Simulation summary

ZnCdHg₂Te₄ (space group Cm, #8)
functional: optPBE-vdW
remark: doubtful: it includes the strain energy of another functional's geometry
ΔH_mix relative to CdHgTe₂ (P3m1) and ZnHgTe₂ (P3m1): -0.872 meV atom⁻¹